First-principles data

HSE predicts that Cu<sub>2</sub>YGeP (space group I4mm, No. 107) (remark: doubtful: it includes the strain energy of another functional's geometry) has a heat of formation of -0.63 eV per atom.
HSE gives hexagonal Pd2Ge (space group P-62m) (-3% biaxial strain in the (0001) plane) (remark: without LO-TO splitting) a maximum zone-center phonon frequency (no LO-TO splitting) of 258 1/cm.
PET-OMAD-S (machine-learned potential) gives Hg<sub>2</sub>SnRb<sub>2</sub>Te<sub>4</sub> (space group C2/m, No. 12) a mean atomic volume of 35.0 Å³ per atom.
SCAN+rVV10 predicts that Mg3NiO4 (space group Pm-3m) has a highest spin magnetic moment among all atomic sites of 1.560 Bohr magnetons.
PBEsol on HSE06 bands+SOC gives zinc-blende BeSe (space group F-43m) (-0.8% biaxial strain in the (110) plane) an isotropically averaged electron mobility μ<sub>e</sub> at 300 K of 522.7 cm²/Vs, a mean mobility of electrons parallel to the strained plane at T = 300 K of 462.2 cm²/Vs, a cross-plane electron mobility (normal to the strained plane, 300 K) of 643.7 cm²/Vs, a 300 K hole mobility μ<sub>p</sub>, avg. over crystal directions of 289.5 cm²/Vs, a mean in-plane hole mobility at 300 K (plane of strain) of 347.6 cm²/Vs and a p-type carrier mobility at 300 K, perpendicular to the plane of applied strain of 173.4 cm²/Vs.
r²SCAN+D4 predicts that AlGa<sub>3</sub>PAs<sub>3</sub> (space group Pmm2, No. 25) (biaxially strained by +1.5% in the (001) plane, cell otherwise fixed) has a total (electronic + ionic) dielectric constant of 12.4.
DFT-LDA gives Ni2AuCu3 (space group P4/mmm) (remark: doubtful: it includes the strain energy of another functional's geometry) a heat of formation of 0.05 eV per atom.
TM predicts that TaKF<sub>6</sub> (space group R-3, No. 148) (remark: doubtful) has an electron effective mass of 7.26 m0.
HSE gives InLa<sub>2</sub>Si (space group Fm-3m, No. 225) (with the lattice vectors of La<sub>2</sub>InGa) an electronic density of states near the Fermi level (within about 0.2 eV) of 0.666 states/eV per atom and an avg. Fermi velocity v<sub>F</sub> of 4.938 10⁵ m/s.
optB86b-vdW gives Sc2InAlN4 (space group R-3m) a mean atomic volume of 11.0 Å³ per atom.
optB88-vdW predicts that RhMoHfTa (space group P4mm, No. 99) (with the lattice vectors of TaNbMoRh) has an electronic density of states near the Fermi level (within about 0.2 eV) of 0.501 states/eV per atom.
HLE17 predicts that GaInS<sub>2</sub> (space group R3m, No. 160) has an electron effective mass of 0.25 m0.
PET-OMat-S (machine-learned potential) gives RhCoLa (space group Imma, No. 74) (remark: not the ground state) a lowest zone-center optical phonon frequency (negative if imaginary) of 82.63 1/cm.
PET-MAD-S 1.6 (machine-learned potential) predicts that LaBN<sub>2</sub> (space group R-3m, No. 166) has an arithmetic mean of the Voigt and Reuss shear moduli of 25.53 GPa, a Young's modulus (Voigt–Reuss–Hill average) of 70.68 GPa, a C<sub>11</sub> of 155.8 GPa, a C<sub>12</sub> of 60.45 GPa, a C<sub>13</sub> of 73.84 GPa and a C<sub>33</sub> of 198.9 GPa.
MACE-MPA-0 (machine-learned potential) predicts that BaTiP2O8 (space group P-3m1) has a lowest zone-center optical phonon frequency (negative if imaginary) of -79.08 1/cm.
r²SCAN gives HgCd<sub>4</sub>STe<sub>4</sub> (space group R3m, No. 160) a density of 5.964 g/cm³, an avg. NN distance r<sub>NN</sub> of 2.749 angstrom, a lattice constant a of 4.547 angstrom, a unit cell dimension c of 55.64 angstrom and a Hg-site bond length averaged over the 4 nearest neighbours of 2.820 angstrom.